When a neutral Ta-on-Ga antisite defect in TaNiGa (space group F-43m, no. 216) (24 atoms/cell) is calculated with GGA-PBEsol (remark: doubtful: the moment doesn't fit the electron count, so bands are partly filled on this k-mesh), the M$_{tot}$ per cell is 1.656 μB and the maximum atom-resolved spin moment is 0.421 μB.
We ran r²SCAN+rVV10 on substitutional Pd on the Ge site in GeS$_{2}$ (germanium disulphide) (space group I-42d, no. 122) (sublattice concentration 1/10) and found that its M$_{tot}$ per cell is 2 μB and its maximum atom-resolved spin moment is 0.520 μB.
We ran GGA-PBEsol on a neutral Ge vacancy (4-fold site) in SnGe$_{3}$Si$_{2}$N$_{8}$ (space group C2/m, no. 12) (28 atoms/cell) (remark: doubtful: the cell isn't fully relaxed) and found that its M$_{tot}$ per cell is 0.039 μB and its maximum atom-resolved spin moment is 0.395 μB.
When substitutional Cd on the Ga site in Ba$_{2}$InGaO$_{5}$ (space group Ima2, no. 46) (sublattice concentration 1/4) is calculated with GGA-PBEsol (remark: doubtful: the moment doesn't fit the electron count, so bands are partly filled on this k-mesh), the M$_{tot}$ per cell is 0.778 μB and the maximum atom-resolved spin moment is 0.135 μB.
We ran SOGGA11 on a neutral O vacancy (site 2 of 3) in CrMn2SbO6 (space group P21/c) (40-atom cell) (remark: not the ground state) and found that its M$_{tot}$ per cell is 52 μB and its maximum atom-resolved spin moment is 4.525 μB.
We ran r²SCAN on a bismuth atom occupying a tantalum lattice site (Bi_Ta) in hexagonal VWTa2S8 (space group P-6m2, #187) (1 in 6) (remark: doubtful) and found that its M$_{tot}$ per cell is 4.824 μB.
We ran SOGGA on a neutral Ga vacancy (site 1 of 3) in In$_{4}$Ga$_{3}$Sb$_{7}$ (space group Cm, no. 8) (42 atoms/cell) and found that its M$_{tot}$ per cell is 0.978 μB and its maximum atom-resolved spin moment is 0.099 μB.
We ran TASK on substitutional Cd on the In site (site 1 of 3) in In$_{3}$GaAl$_{3}$N$_{7}$ (space group Cm, no. 8) (sublattice concentration 1/6) (remark: doubtful: the moment doesn't fit the electron count, so bands are partly filled on this k-mesh) and found that its M$_{tot}$ per cell is 0.810 μB and its maximum atom-resolved spin moment is 0.233 μB.